Calculated properties

Compound; Case; Theory; Remark; Result
layer of adsorbed N(CH3)2 on Si-terminated HfSi(210) (lattice parameters b < c < a); surface cell area 1.07 nm²; RPBE//rev-vdW-DF2; "not checked against measurements; the surface itself rearranges"; coverage-dependent average formation energy per adsorbate, θ = 6.5 nm⁻², relative to CH4, NH3 and H2 in the gas phase 3.29 eV
an adlayer of CH2CHCH2 on Ni-terminated δ-Ni2Si(100) (axes b < a < c); 1.05 nm² cell; rev-vdW-DF2; "not checked against measurements; the surface itself rearranges; a forced packing, past saturation"; average formation energy per adsorbate at a coverage of 8.6 nm⁻², relative to gas-phase CH4 and H2 3.69 eV
an adlayer of C2H5 on Pt(111); 1.29 nm² cell; RPBE//rev-vdW-DF2; a forced packing, past saturation; average formation energy per adsorbate at a coverage of 10.1 nm⁻², relative to gas-phase CH4 and H2 3.30 eV
surface-bound CH3O on the mixed Co/Si-terminated (100) plane of CoSi; surface cell area 1.17 nm²; RPBE//rev-vdW-DF2; "not checked against measurements; the surface itself rearranges; at best metastable in rev-vdW-DF2"; "coverage-dependent average formation energy per adsorbate, θ = 8.5 nm⁻², relative to CH4, H2O and H2 in the gas phase 1.31 eV; coverage-dependent average formation energy per adsorbate, θ = 10.2 nm⁻², relative to CH4, H2O and H2 in the gas phase 1.66 eV; coverage-dependent average formation energy per adsorbate, θ = 11.1 nm⁻², relative to CH4, H2O and H2 in the gas phase 1.85 eV"
CHC on Cu(111); surface cell area 0.9 nm²; optB88-vdW//rev-vdW-DF2; -; "average formation energy per adsorbate at a coverage of 1.1 nm⁻², relative to gas-phase CH4 and H2 3.90 eV; average formation energy per adsorbate at a coverage of 4.4 nm⁻², relative to gas-phase CH4 and H2 3.95 eV; average formation energy per adsorbate at a coverage of 5.5 nm⁻², relative to gas-phase CH4 and H2 3.94 eV; average formation energy per adsorbate at a coverage of 6.7 nm⁻², relative to gas-phase CH4 and H2 3.98 eV; average formation energy per adsorbate at a coverage of 7.8 nm⁻², relative to gas-phase CH4 and H2 4.00 eV; average formation energy per adsorbate at a coverage of 8.9 nm⁻², relative to gas-phase CH4 and H2 4.13 eV"
an adlayer of atomic Ta on Si-terminated TaSi2(10-12); 1.53 nm² cell; r²SCAN+rVV10//rev-vdW-DF2; "not checked against measurements; the surface itself rearranges; lies above a mixture of thinner and denser layers in rev-vdW-DF2; may be far too high, as forms that rebuild the surface were set aside"; "mean formation energy per adsorbate under Ta-rich conditions (μ_Ta of the bulk solid) at 5.9 nm⁻² 0.39 eV; mean formation energy per adsorbate under Ta-rich conditions (μ_Ta of the bulk solid) at 9.8 nm⁻² 0.59 eV; mean formation energy per adsorbate under Ta-rich conditions (μ_Ta of the bulk solid) at 15.7 nm⁻² 0.38 eV"
an adlayer of CH3C on Al-terminated θ-CuAl2(001); 1.46 nm² cell; r²SCAN+rVV10//rev-vdW-DF2; "not checked against measurements; the surface itself rearranges; lies above a mixture of thinner and denser layers in rev-vdW-DF2"; "average formation energy per adsorbate at a coverage of 4.1 nm⁻², relative to gas-phase CH4 and H2 1.63 eV; average formation energy per adsorbate at a coverage of 6.2 nm⁻², relative to gas-phase CH4 and H2 1.77 eV"
H adlayer on the Al-terminated NiAl(100) surface; surface cell area 1.0 nm²; r²SCAN+rVV10//rev-vdW-DF2; not checked against measurements; "mean energy of formation per adsorbate from H2(g) at 1.0 per nm² -0.58 eV; mean energy of formation per adsorbate from H2(g) at 4.0 per nm² -0.52 eV; mean energy of formation per adsorbate from H2(g) at 6.0 per nm² -0.48 eV; mean energy of formation per adsorbate from H2(g) at 8.0 per nm² -0.44 eV; mean energy of formation per adsorbate from H2(g) at 10.0 per nm² -0.39 eV; mean energy of formation per adsorbate from H2(g) at 12.1 per nm² -0.34 eV"
adlayer of Cp on Si-terminated tetragonal MoSi2(112); surface cell area 1.65 nm²; r²SCAN+rVV10//rev-vdW-DF2; not checked against measurements; "average formation energy per adsorbate at a coverage of 4.2 nm⁻², relative to gas-phase CH4 and H2 6.05 eV; average formation energy per adsorbate at a coverage of 4.8 nm⁻², relative to gas-phase CH4 and H2 6.21 eV"
EtCp overlayer on the (111) face of nickel; surface cell area 1.32 nm²; r²SCAN+rVV10//rev-vdW-DF2; not checked against measurements; average formation energy per adsorbate at a coverage of 0.8 nm⁻², relative to gas-phase CH4 and H2 5.89 eV
Al-terminated Al3Ti(110) with an adlayer of N(CH3)2; surface cell area 1.4 nm²; RPBE//rev-vdW-DF2; "not checked against measurements; the surface itself rearranges; may be far too high, as forms that rebuild the surface were set aside"; coverage-dependent average formation energy per adsorbate, θ = 7.1 nm⁻², relative to CH4, NH3 and H2 in the gas phase 3.60 eV
Al-terminated Al3Ta(110) with an adlayer of OH; surface cell area 1.4 nm²; RPBE//rev-vdW-DF2; not checked against measurements; "average formation energy per adsorbate at a coverage of 0.7 nm⁻², relative to gas-phase H2O and H2 -1.13 eV; average formation energy per adsorbate at a coverage of 2.2 nm⁻², relative to gas-phase H2O and H2 -1.12 eV; average formation energy per adsorbate at a coverage of 4.3 nm⁻², relative to gas-phase H2O and H2 -1.08 eV"
adsorbed F atoms on γ-TiAl(110) with Al termination; surface cell area 1.37 nm²; rev-vdW-DF2; "not checked against measurements; the surface itself rearranges; lies above a mixture of thinner and denser layers in rev-vdW-DF2"; "mean energy of formation per adsorbate from F2(g) at 6.6 per nm² -4.40 eV; mean energy of formation per adsorbate from F2(g) at 8.8 per nm² -4.37 eV; mean energy of formation per adsorbate from F2(g) at 13.1 per nm² -4.42 eV; mean energy of formation per adsorbate from F2(g) at 15.3 per nm² -4.42 eV; mean energy of formation per adsorbate from F2(g) at 17.5 per nm² -4.42 eV"
layer of Pt adatoms on Si-terminated PtSi (011) (axes b < a < c); surface cell area 1.58 nm²; optB88-vdW//rev-vdW-DF2; "not checked against measurements; the surface itself rearranges; lies above a mixture of thinner and denser layers in rev-vdW-DF2; may be far too high, as forms that rebuild the surface were set aside"; "mean formation energy per adsorbate under Pt-rich conditions (μ_Pt of the bulk solid) at 7.6 nm⁻² 0.03 eV; mean formation energy per adsorbate under Pt-rich conditions (μ_Pt of the bulk solid) at 10.1 nm⁻² -0.07 eV"
CH3O on Ir(111); surface cell area 1.03 nm²; optB88-vdW//rev-vdW-DF2; -; "coverage-dependent average formation energy per adsorbate, θ = 1.0 nm⁻², relative to CH4, H2O and H2 in the gas phase 1.07 eV; coverage-dependent average formation energy per adsorbate, θ = 2.9 nm⁻², relative to CH4, H2O and H2 in the gas phase 1.03 eV; coverage-dependent average formation energy per adsorbate, θ = 4.8 nm⁻², relative to CH4, H2O and H2 in the gas phase 1.03 eV; coverage-dependent average formation energy per adsorbate, θ = 5.8 nm⁻², relative to CH4, H2O and H2 in the gas phase 1.03 eV; coverage-dependent average formation energy per adsorbate, θ = 6.8 nm⁻², relative to CH4, H2O and H2 in the gas phase 1.02 eV; coverage-dependent average formation energy per adsorbate, θ = 7.8 nm⁻², relative to CH4, H2O and H2 in the gas phase 1.08 eV"
acetylacetonate adsorbates on ruthenium (0001); 1.59 nm² cell, acac: acetylacetonate; optB88-vdW//rev-vdW-DF2; not checked against measurements; "coverage-dependent average formation energy per adsorbate, θ = 0.6 nm⁻², relative to CH4, H2O and H2 in the gas phase 3.51 eV; coverage-dependent average formation energy per adsorbate, θ = 1.3 nm⁻², relative to CH4, H2O and H2 in the gas phase 3.52 eV; coverage-dependent average formation energy per adsorbate, θ = 1.9 nm⁻², relative to CH4, H2O and H2 in the gas phase 3.54 eV; coverage-dependent average formation energy per adsorbate, θ = 2.5 nm⁻², relative to CH4, H2O and H2 in the gas phase 3.72 eV; coverage-dependent average formation energy per adsorbate, θ = 3.1 nm⁻², relative to CH4, H2O and H2 in the gas phase 3.80 eV; coverage-dependent average formation energy per adsorbate, θ = 3.8 nm⁻², relative to CH4, H2O and H2 in the gas phase 4.12 eV"
(CH3)3CN on Mo(111); surface cell area 1.55 nm²; optB88-vdW//rev-vdW-DF2; "not checked against measurements; the surface itself rearranges; a forced packing, past saturation"; coverage-dependent average formation energy per adsorbate, θ = 5.2 nm⁻², relative to CH4, NH3 and H2 in the gas phase 2.76 eV
surface-bound CHC on the mixed Co/Si-terminated (110) plane of CoSi2; surface cell area 1.21 nm²; r²SCAN+rVV10//rev-vdW-DF2; "not checked against measurements; the surface itself rearranges; at best metastable in rev-vdW-DF2"; average formation energy per adsorbate at a coverage of 9.9 nm⁻², relative to gas-phase CH4 and H2 4.00 eV
surface-bound SiH3 on the mixed Ni/Si-terminated (111) plane of NiSi; surface cell area 1.16 nm²; rev-vdW-DF2; not checked against measurements; "average formation energy per adsorbate at a coverage of 6.9 nm⁻², relative to gas-phase SiH4 and H2 -0.47 eV; average formation energy per adsorbate at a coverage of 7.8 nm⁻², relative to gas-phase SiH4 and H2 -0.38 eV; average formation energy per adsorbate at a coverage of 8.6 nm⁻², relative to gas-phase SiH4 and H2 -0.17 eV; average formation energy per adsorbate at a coverage of 10.4 nm⁻², relative to gas-phase SiH4 and H2 0.27 eV"
an adlayer of OH on Si-terminated Mo3Si(110); 1.35 nm² cell; rev-vdW-DF2; "not checked against measurements; the surface itself rearranges"; "average formation energy per adsorbate at a coverage of 11.8 nm⁻², relative to gas-phase H2O and H2 -0.85 eV; average formation energy per adsorbate at a coverage of 14.8 nm⁻², relative to gas-phase H2O and H2 -0.75 eV; average formation energy per adsorbate at a coverage of 20.7 nm⁻², relative to gas-phase H2O and H2 -0.57 eV"
F adlayer on the Rh(211) surface; surface cell area 1.07 nm²; optB88-vdW//rev-vdW-DF2; -; mean energy of formation per adsorbate from F2(g) at 16.9 per nm² -2.34 eV
CHC adsorbed on Ru/Si-terminated CsCl-type RuSi(110); surface cell area 0.97 nm²; rev-vdW-DF2; "not checked against measurements; lies above a mixture of thinner and denser layers in rev-vdW-DF2"; average formation energy per adsorbate at a coverage of 8.2 nm⁻², relative to gas-phase CH4 and H2 3.84 eV
an adlayer of atomic O on Si-terminated tetragonal WSi2(112); 1.24 nm² cell; RPBE//rev-vdW-DF2; "not checked against measurements; the surface itself rearranges; at best metastable in rev-vdW-DF2; may be far too high, as forms that rebuild the surface were set aside"; mean energy of formation per adsorbate from O2(g) at 19.3 per nm² -2.68 eV
OH adlayer on the Si-terminated IrSi(011) surface (axes b < a < c); surface cell area 1.57 nm²; rev-vdW-DF2; "not checked against measurements; the surface itself rearranges; at best metastable in rev-vdW-DF2; lies above a mixture of thinner and denser layers in rev-vdW-DF2; may be far too high, as forms that rebuild the surface were set aside"; average formation energy per adsorbate at a coverage of 7.6 nm⁻², relative to gas-phase H2O and H2 -0.88 eV